Simulation summary

## AlMo2C MAX phase, dilute limit of Cu doping
DFT (r2SCAN) results
Cu solution enthalpy: 0.31 eV
Cu dissolution enthalpy under solute-saturated conditions: 0.59 eV
Cu solute misfit volume ΔV: -2.7 Å^3
solution enthalpy difference (at saturation minus from the element): 0.28 eV

## W2Si (I4/mcm), dilute limit of Cu doping
DFT (r2SCAN) results
Cu solution enthalpy: 0.60 eV
Cu dissolution enthalpy under solute-saturated conditions: 0.60 eV
Cu solute misfit volume ΔV: 0.2 Å^3
solution enthalpy difference (at saturation minus from the element): 0.00 eV

## VTiC2 (I41/amd), dilute limit of Cu doping
DFT (r2SCAN) results
Cu solution enthalpy: 2.86 eV
Cu dissolution enthalpy under solute-saturated conditions: 2.86 eV
Cu solute misfit volume ΔV: 9.0 Å^3
solution enthalpy difference (at saturation minus from the element): 0.00 eV

## ordered Ta0.75Nb0.25N (P-6m2), dilute limit of Cu doping
DFT (r2SCAN) results
Cu solution enthalpy: 2.56 eV
Cu dissolution enthalpy under solute-saturated conditions: 2.56 eV
Cu solute misfit volume ΔV: -1.9 Å^3
solution enthalpy difference (at saturation minus from the element): 0.00 eV